| crystal | case | method | remark | result |
|---|---|---|---|---|
| (010) surface of θ (C2/m) Al2O3 | water chemical potential of -1.0 eV referenced to the isolated H2O molecule at 0 K, most stable termination found | r²SCAN+rVV10 | not checked against measurements | water surface coverage 9.4 H2O per nm² |
| magnesia | Re replacing Mg (Re_Mg), charge state +2, 3 unpaired electrons, free-carrier scattering neglected, defect concentration 1 × 10²⁰ cm⁻³, T = 300 K, RTA | PBEsol (partly with r²SCAN force constants) + T-matrix and Boltzmann transport | the same calculation in r2SCAN missed its lab check on dopants that give free carriers; the defect's scattering is probably a little low; leaves out scattering by the defect's spin or reorientation | frequency below which phonons contribute 50% of κ_L 6.9 THz; phonon mean free path at 50% cumulative thermal conductivity 19 nm |